crystal	space group	system	theory	remark	result
monoclinic zirconium dioxide	P2_1/c	As dopant on an O site, on the O site with 4 Zr neighbours at a mean 2.21 Å, net spin 0 μB at charge +3 and 1 μB at charge +2, in a metastable form at charge +2	hybrid DFT (HSE06)	it has rearranged away from the named sites; one charge is never the lowest (negative U); such values missed their lab check	relaxation energy (charge +3, from the geometry of charge +2) 0.90 eV; Huang Rhys factor (charge +3, from the geometry of charge +2) 19; effective phonon energy (charge +3, along the +3/+2 configuration coordinate) 41 meV; effective phonon energy (charge +2, along the +3/+2 configuration coordinate) 38 meV
silicon-I	-	substitutional Al dopant neighboring O at an interstitial site, net spin 1 μB at charge 0 and 0 μB at charge -1	hybrid DFT (HSE06)	one charge is never the lowest (negative U); from an extrapolated curve; such values missed their lab check	relaxation energy (charge 0, from the geometry of charge -1) 0.18 eV; Huang Rhys factor (charge 0, from the geometry of charge -1) 8.3
4H-silicon carbide	-	Cl dopant on a C site neighboring H at an interstitial site, on the hexagonal site of C, net spin 1 μB at charge +1 and 0 μB at charge 0, in a metastable form at charge +1	HISS	such values missed their lab check	relaxation energy (charge +1, from the geometry of charge 0) 0.58 eV; Huang Rhys factor (charge +1, from the geometry of charge 0) 8.8; effective phonon energy (charge +1, along the +1/0 configuration coordinate) 61 meV; relaxation energy (charge 0, from the geometry of charge +1) 0.41 eV; Huang Rhys factor (charge 0, from the geometry of charge +1) 6.0; effective phonon energy (charge 0, along the +1/0 configuration coordinate) 61 meV
rutile titanium dioxide	-	Co dopant on a Ti site, net spin 3 μB at charge +2 and 2 μB at charge +1	DD-r2SCAN	the same atoms are lower as another defect; one charge is never the lowest (negative U); depends on the cell's size; from an extrapolated curve; such values missed their lab check	relaxation energy (charge +2, from the geometry of charge +1) 1.06 eV; Huang Rhys factor (charge +2, from the geometry of charge +1) 35